When Ca4ClF3At4 [I-42m] is calculated with r²SCAN+D3(BJ) (remark: doubtful: the cell and its end members may not have kept one structure), the CaFAt–CaClAt mixing energy (P4/nmm endmembers as reference) is 50.39 meV atom⁻¹.